Simulation summary

α-lithium metaborate, under uniaxial strain of -1.5% in the [001] direction by PBEsol -> electron effective mass 0.62 electron masses